LiAgPS3 (P-31m) was studied in r2SCAN+D4, where its net magnetic moment μ equals 0.00 μB per atom. Within r2SCAN meta-GGA, vanadium molybdenum ruthenium phosphide (V2MoRuP4) (Fmm2) is found to have a net magnetic moment μ of 0.00 μB per atom. Within r2SCAN meta-GGA, cesium neptunium oxide (CsNp2O7) (Pc) is found to have a net magnetic moment μ of 0.00 μB per atom. Within HSE06 hybrid DFT, BaAgSeF (P4/nmm) is found to have a net magnetic moment μ of 0.00 μB per atom. barium lanthanum iron oxide (Ba2LaFe3O9) (P-3m1) was studied in r2SCAN meta-GGA, where its net magnetic moment μ equals 0.00 μB per atom. Within r2SCAN+rVV10, magnesium telluride (Mg2Te) (I-4m2) is found to have a net magnetic moment μ of 0.00 μB per atom. Li5Fe3Si2O10 (C2) was studied in r2SCAN+U (remark: the magnetic order is undecided), where its net magnetic moment μ equals 0.00 μB per atom. VOF (P2_1/c) was studied in r2SCAN meta-GGA, where its net magnetic moment μ equals 0.00 μB per atom. Within r2SCAN+rVV10, cesium lead indium selenide (CsPb2InSe4) (Cmcm) is found to have a net magnetic moment μ of 0.00 μB per atom. Within r2SCAN meta-GGA, yttrium manganese hydride (YMn2H6) (F-43m) is found to have a net magnetic moment μ of 0.00 μB per atom. Within r2SCAN+rVV10, Ca4SnSBr2 (Cccm) is found to have a net magnetic moment μ of 0.00 μB per atom. TlF (Pnma) was studied in optB86b-vdW, where its net magnetic moment μ equals 0.00 μB per atom. rubidium nickel oxide (Rb2NiO3) (Cmcm) was studied in r2SCAN+rVV10, where its net magnetic moment μ equals 0.00 μB per atom. K2NiVCl6 (R-3) was studied in r2SCAN+U, where its net magnetic moment μ equals 0.50 μB per atom. Within r2SCAN+rVV10, silver gold oxide (AgAuO2) (I4_1/amd) is found to have a net magnetic moment μ of 0.00 μB per atom. Within HSE06 hybrid DFT, Ba2Lu2O5 (Ima2) is found to have a net magnetic moment μ of 0.00 μB per atom.